First-principles data

Q: What does SevenNet-0 (machine-learned potential) give for FeGe₂ [No. 140] (+0.8% equibiaxial strain in (110))?
A: The cell volume per atom is 14.5 Å³ per atom.